First-principles data

We ran SevenNet-l3i5+D3(BJ) (machine-learned potential) on C2N2Se3 [Pnma] and found that its shear modulus (Hill average) is 5.83 GPa, its Young's modulus (Hill average) is 15.14 GPa and its Poisson's ratio (Hill average) is 0.299.
When TaCoNiAl [F-43m] is calculated with EAM (force field), the shear modulus (Hill average) is 22.52 GPa, the Young's modulus (Hill average) is 63.93 GPa, the elastic constant C11 is 135.7 GPa, the elastic constant C12 is 130.0 GPa, the elastic constant C44 is 62.10 GPa and the Poisson's ratio (Hill average) is 0.419.
When HgCdSeTe [P3m1] is calculated with SevenNet-0 (machine-learned potential), the shear modulus (Hill average) is 8.66 GPa, the Young's modulus (Hill average) is 24.09 GPa, the elastic constant C11 is 46.93 GPa, the elastic constant C12 is 32.65 GPa, the elastic constant C13 is 28.69 GPa and the elastic constant C33 is 56.78 GPa.
We ran MACE-MPA-0 (machine-learned potential) on GdInS2 [R-3m] and found that its shear modulus (Hill average) is 19.45 GPa, its Young's modulus (Hill average) is 48.80 GPa, its elastic constant C11 is 71.80 GPa, its elastic constant C12 is 16.26 GPa, its elastic constant C13 is 16.05 GPa and its elastic constant C33 is 58.85 GPa.
When Ba2CaS3 [P-3m1] is calculated with r²SCAN, the shear modulus (Hill average) is 28.75 GPa, the Young's modulus (Hill average) is 72.10 GPa, the elastic constant C11 is 81.72 GPa, the elastic constant C12 is 28.23 GPa and the elastic constant C13 is 34.25 GPa.
We ran rigid-ion Morse (force field) on LiCoFeO3 [C2] (remark: doubtful) and found that its shear modulus (Hill average) is 106.9 GPa, its Young's modulus (Hill average) is 267.6 GPa, its highest zone-centre vibration of the computed cell is 754.5 cm⁻¹, its Poisson's ratio (Hill average) is 0.252, its longitudinal speed of sound in a polycrystal is 7.766 km/s and its transverse speed of sound in a polycrystal is 4.473 km/s.
We ran PET-OMAD-S (machine-learned potential) on Nb2Ti3Si4 [P2_1/c] and found that its shear modulus (Hill average) is 103.2 GPa, its Young's modulus (Hill average) is 254.1 GPa, its Poisson's ratio (Hill average) is 0.232, its longitudinal speed of sound in a polycrystal is 7.337 km/s, its transverse speed of sound in a polycrystal is 4.337 km/s and its elastic Debye temperature is 581.8 K.
When Sc4PdPtAl2 [Pmm2] is calculated with PET-OMat-S (machine-learned potential), the shear modulus (Hill average) is 28.23 GPa, the Young's modulus (Hill average) is 76.30 GPa, the Poisson's ratio (Hill average) is 0.352, the longitudinal speed of sound in a polycrystal is 4.668 km/s, the transverse speed of sound in a polycrystal is 2.233 km/s and the elastic Debye temperature is 277.1 K.
When HfNiGa2 [Cmcm] is calculated with SevenNet-0 (machine-learned potential), the shear modulus (Hill average) is 31.30 GPa, the Young's modulus (Hill average) is 87.19 GPa, the Poisson's ratio (Hill average) is 0.393, the longitudinal speed of sound in a polycrystal is 4.171 km/s, the transverse speed of sound in a polycrystal is 1.753 km/s and the elastic Debye temperature is 237.5 K.
When Cs2KHS2O8 [C2/m] is calculated with MACE-MPA-0 (machine-learned potential), the shear modulus (Hill average) is 8.49 GPa, the Young's modulus (Hill average) is 22.26 GPa, the Poisson's ratio (Hill average) is 0.311, the longitudinal speed of sound in a polycrystal is 3.077 km/s, the transverse speed of sound in a polycrystal is 1.610 km/s and the elastic Debye temperature is 204.5 K.
When K4WO5 [I4] is calculated with r²SCAN, the shear modulus (Hill average) is 13.95 GPa, the Young's modulus (Hill average) is 36.34 GPa, the elastic constant C11 is 39.40 GPa, the elastic constant C12 is 26.38 GPa and the elastic constant C13 is 25.05 GPa.
We ran PET-OMat-S (machine-learned potential) on B19 VPt and found that its shear modulus (Hill average) is 99.53 GPa, its Young's modulus (Hill average) is 257.8 GPa, its Poisson's ratio (Hill average) is 0.295, its longitudinal speed of sound in a polycrystal is 4.888 km/s, its transverse speed of sound in a polycrystal is 2.637 km/s and its elastic Debye temperature is 361.3 K.
We ran MACE-MPA-0 (machine-learned potential) on Co4Ni3Ru [P2/m] and found that its shear modulus (Hill average) is 115.6 GPa, its Young's modulus (Hill average) is 295.6 GPa, its Poisson's ratio (Hill average) is 0.278, its longitudinal speed of sound in a polycrystal is 6.362 km/s, its transverse speed of sound in a polycrystal is 3.526 km/s and its elastic Debye temperature is 518.9 K.
We ran PET-OMAD-S (machine-learned potential) on WZnAl2 [I-4m2] and found that its shear modulus (Hill average) is 93.47 GPa, its Young's modulus (Hill average) is 233.0 GPa, its energy relative to the I4/mmm structure is 15.09 meV/atom, its Poisson's ratio (Hill average) is 0.247, its longitudinal speed of sound in a polycrystal is 5.635 km/s and its transverse speed of sound in a polycrystal is 3.268 km/s.
When HfS2 (hafnium(IV) sulfide) [P-3m1] (cell parameters taken from HfSe2) is calculated with rev-vdW-DF2, the shear modulus (Hill average) is 17.41 GPa, the Young's modulus (Hill average) is 39.04 GPa, the elastic constant C11 is 111.5 GPa, the elastic constant C12 is 13.03 GPa and the elastic constant C13 is -1.93 GPa.
We ran MACE-MPA-0 (machine-learned potential) on CuGa2PS2 [I-4m2] and found that its shear modulus (Hill average) is 31.22 GPa, its Young's modulus (Hill average) is 81.84 GPa, its elastic constant C11 is 131.4 GPa, its elastic constant C12 is 33.13 GPa, its elastic constant C13 is 58.50 GPa and its elastic constant C33 is 88.46 GPa.
When Mg6Zn4CdSi [Cmmm] is calculated with PET-MAD-S 1.6 (machine-learned potential), the shear modulus (Hill average) is 14.10 GPa, the Young's modulus (Hill average) is 38.90 GPa, the Poisson's ratio (Hill average) is 0.379, the longitudinal speed of sound in a polycrystal is 4.137 km/s, the transverse speed of sound in a polycrystal is 1.825 km/s and the elastic Debye temperature is 234.5 K.
We ran MACE-MPA-0 (machine-learned potential) on SrPtTl6 [P4/mmm] (remark: doubtful: it relaxed to a cell whose proportions differ from the given one's by over 8%) and found that its shear modulus (Hill average) is 4.79 GPa, its Young's modulus (Hill average) is 13.51 GPa, its elastic constant C11 is 32.42 GPa, its elastic constant C12 is 28.55 GPa, its elastic constant C13 is 20.02 GPa and its elastic constant C33 is 29.88 GPa.
We ran SevenNet-0 (machine-learned potential) on Sc2FeAg [P4/mmm] and found that its shear modulus (Hill average) is 11.09 GPa, its Young's modulus (Hill average) is 31.54 GPa, its elastic constant C11 is 128.3 GPa, its elastic constant C12 is 51.64 GPa, its elastic constant C13 is 47.48 GPa and its elastic constant C33 is 80.23 GPa.
When NbIr2Al5 [I4/mmm] is calculated with MACE-MPA-0 (machine-learned potential), the shear modulus (Hill average) is 91.75 GPa, the Young's modulus (Hill average) is 228.9 GPa, the elastic constant C11 is 269.5 GPa, the elastic constant C12 is 106.8 GPa, the elastic constant C13 is 95.58 GPa and the elastic constant C33 is 230.9 GPa.
We ran PET-OMat-S (machine-learned potential) on Mg2Hg3S4Se [I-4m2] and found that its shear modulus (Hill average) is 16.76 GPa, its Young's modulus (Hill average) is 45.13 GPa, its elastic constant C11 is 77.53 GPa, its elastic constant C12 is 27.94 GPa, its elastic constant C13 is 42.69 GPa and its elastic constant C33 is 59.36 GPa.
We ran PET-OMat-S (machine-learned potential) on Cr3Fe [Cmcm] and found that its shear modulus (Hill average) is 93.83 GPa, its Young's modulus (Hill average) is 240.2 GPa, its Poisson's ratio (Hill average) is 0.280, its longitudinal speed of sound in a polycrystal is 6.317 km/s, its transverse speed of sound in a polycrystal is 3.493 km/s and its elastic Debye temperature is 514.3 K.
When CsMgAlP2 [C2/m] is calculated with PET-MAD-S 1.6 (machine-learned potential) (remark: doubtful: the cell is unstable against strain in DFT), the shear modulus (Hill average) is 14.94 GPa, the Young's modulus (Hill average) is 38.90 GPa, the Poisson's ratio (Hill average) is 0.302, the longitudinal speed of sound in a polycrystal is 4.207 km/s, the transverse speed of sound in a polycrystal is 2.242 km/s and the elastic Debye temperature is 247.1 K.
We ran PET-OMat-S (machine-learned potential) on AuTaNbSb3 [I2_12_12_1] and found that its shear modulus (Hill average) is 57.92 GPa, its Young's modulus (Hill average) is 149.6 GPa, its Poisson's ratio (Hill average) is 0.291, its longitudinal speed of sound in a polycrystal is 4.257 km/s, its transverse speed of sound in a polycrystal is 2.311 km/s and its elastic Debye temperature is 276.8 K.